DFT results

tetragonal CuGaS2(101) covered by cubic CsPbCl3(110)
functional: r2SCAN+rVV10 with HSE06 band edges
valence offset (film less substrate): -0.280 eV
conduction offset (film less substrate): -0.912 eV

tetragonal Ba2OTe(001) with a hexagonal Ta5N6(10-10) overlayer
functional: r2SCAN+rVV10
remark: this method failed a lab check: work of separation
work of separation: 1.11 J/m²

tetragonal NbRu(101) with an α-Al(100) overlayer, coincidence cell 3
functional: r2SCAN+rVV10
work of separation: 3.51 J/m²
shortest distance across: 2.48 Å
contact potential: 0.00369 eV

cubic Cu3VS4(110) with a face-centered cubic Rh(110) overlayer
functional: r2SCAN+rVV10
shortest distance across: 2.15 Å
interface dipole: -0.946 eV

rhombohedral Ti5Al2C3(0001) with a tetragonal Hf3Si2(111) overlayer
functional: r2SCAN+rVV10
work of separation: 3.71 J/m²
shortest distance across: 2.41 Å
contact potential: -0.222 eV

P-3m1 SrZn2P2(0001) on P63mc CdS(10-10)
functional: r2SCAN+rVV10 with HSE06 band edges
valence offset (film less substrate): 0.990 eV
conduction offset (film less substrate): 0.244 eV

Ru2Si/InAlAs2(110) interface
functional: DFT (r2SCAN)
interface energy: 1.13 J/m²

Sc3MnC3 in Cmcm, orthorhombic
functional: DFT (r2SCAN)
net magnetic moment: 0.00 μB per atom

Al0.8Sc0.2O0.91N0.39/GaN interface
functional: dielectric-dependent PBE0
remark: a learned potential made the glass
calculated insulator gap: 5.23 eV

hexagonal MoTe2(0001) covered by hexagonal MoS2(0001), coincidence cell 2
functional: r2SCAN+rVV10 with HSE06 band edges
valence offset (film less substrate): -0.399 eV
conduction offset (film less substrate): -0.162 eV
observed: the interface of MoTe2 with MoS2: valence band offset 0.9 eV (in size, atomically thin van der Waals heterostructure, XPS and UV-Vis absorption), conduction band offset 0.46 eV (in size, atomically thin van der Waals heterostructure, XPS and UV-Vis absorption)

ErSb/ZnS(110) interface
functional: r2SCAN with HSE06 band edges
remark: this method failed a lab check: a barrier's change between two contacts on one III–V crystal; this method failed a lab check: a barrier's change between two nitrides or other such compounds on Si or Ge; 4f levels left out
electron barrier: 1.82 eV
hole barrier: 1.54 eV

cubic PbF2(110) with a fcc Cu(110) overlayer, coincidence cell 3
functional: r2SCAN+rVV10
shortest distance across: 2.04 Å
interface dipole: 1.00 eV